First-principles data

| Compound | Space group | Case | Functional | Remark | Result | measured |
|---|---|---|---|---|---|---|
| tetragonal ordered Ge0.5Si0.5O2 | I41md | neutral Ge vacancy defect, 48 atoms/cell | DFT-PBEsol | doubtful: the moment doesn't fit the electron count, so bands are partly filled on this k-mesh | total spin magnetic moment of the cell 3.331 μB; maximum local spin moment 0.414 μB | - |
| hexagonal AlIn2O6Sc | P-6m2 | neutral O vacancy defect (next to 3 Al), vs. pure elements, 40 atoms/cell | DFT-PBEsol | - | E_f 5.99 eV | - |
| tetragonal C3Nb2Ta | I4/mmm | (001) surface plane, slab thickness = 13.5 Å | DFT-PBEsol | - | vacuum work function 3.72 eV | - |
| rhombohedral CdPbTe2 | R-3m | - | MACE-MPA-0 (machine-learned potential) | without LO-TO splitting | ω_max(Γ) 104 cm-1 | - |
| LiBr (lithium bromide) | - | (001)-oriented slab, about 14 Å thick, with silver in place of the outermost lithium | HSE06@PBE | - | CBM depth below vacuum 3.38 eV | - |
| GeSe (germanium selenide) | - | two-dimensional (2D) nanosheet | DFT-HSE06 | - | CBM depth below vacuum 3.18 eV | - |
| triclinic ordered Hf0.25Zr0.75O2 | P1 | neutral Zr vacancy defect (site 3 of 3), 36 atoms/cell | DFT-PBE | - | mean outward displacement of first-shell atoms from the defect site 0.205 Å; largest atomic shift in the host crystal 0.620 Å | - |
| 2H-WSe2 | P63/mmc | under +1% of biaxial strain in the (0001) plane | PBE+D3(BJ) | - | length of lattice vector a 3.310 Å; c-axis length 12.73 Å | unstrained WSe2 (P63/mmc): a = 3.28 Å |